Li2BiSbO6 (P4/m) was studied in r2SCAN, where its hole effective mass mh* harmonically averaged over directions equals 1.588 m_e. ordered In₀.₄Ga₀.₆N (#160) was studied in AM05 (remark: doubtful: the gap is so narrow that the bands may be inverted), where its hole effective mass mh* harmonically averaged over directions equals 0.177 m_e. O₆Pb₂SnZr (#123) (cell parameters taken from Pb₂TiSnO₆) was studied in PBEsol, where its hole effective mass mh* harmonically averaged over directions equals 0.441 m_e. chalcopyrite MgSiAs2 (I-42d) was studied in PBE, where its hole effective mass mh* harmonically averaged over directions equals 0.219 m_e. cotunnite (Cl₂Pb) (+2.25% equibiaxial strain in (010), other strain components zero) was studied in LDA (remark: doubtful), where its hole effective mass mh* harmonically averaged over directions equals 3.148 m_e. Within PBE, ordered K₀.₅Na₀.₅TaO₃ (#123) (remark: doubtful) is found to have a hole effective mass mh* harmonically averaged over directions of 1.596 m_e. ordered Ta₁.₅Nb₀.₅O₅ (#38) (ε = +1.5% along [100], all other strain components zero) was studied in PBEsol (remark: doubtful), where its hole effective mass mh* harmonically averaged over directions equals 7.603 m_e. Within PBE, O₄SiZr (#26) (remark: doubtful) is found to have a hole effective mass mh* harmonically averaged over directions of 3.275 m_e.